Computed values

| formula | case | theory | remark | binding energy (positive if bound) relative to interstitial F 5.7 Å into the 4H-SiC (Fermi level at the VBM of 4H-SiC) [eV] | binding energy (positive if bound) relative to interstitial F 5.7 Å into the 4H-SiC (Fermi level at mid-gap of 4H-SiC) [eV] | binding energy (positive if bound) relative to interstitial F 5.7 Å into the 4H-SiC (Fermi level at the CBM of 4H-SiC) [eV] |
|---|---|---|---|---|---|---|
| complex of added fluorine and a trivalent silicon center (back-bonded to three C) near the interface in SiO₂-covered 4H-SiC(112̄0) | depth 0.8 Å in 4H-SiC, interface 2 | r²SCAN | one site in one model; the site was built around H, so may be tight; a lower structure may be missing; not checked against measurements | 5.11 | 6.12 | 4.78 |